{"compound": "GaBAs2", "space_group": "P-4m2", "system": "at 3 GPa", "method": "PET-OMAD-S+D3(BJ) (machine-learned potential)", "average volume per atom [Å³ per atom]": 16.8}